* cubic SnAuTi₆ in Pm3̄, #200: r²SCAN mass per unit volume 7.31 g cm⁻³, energy relative to competing phases 10 meV atom⁻¹, atomisation energy per atom 4.70 eV atom⁻¹, total density of states (TDOS) at EF 0.61 per eV per atom
* tetragonal Ti₃Ge₂ in P4/mbm, #127, treated as non-magnetic: r²SCAN mass per unit volume 6.00 g cm⁻³, atomisation energy per atom 5.06 eV atom⁻¹, total density of states (TDOS) at EF 0.774 per eV per atom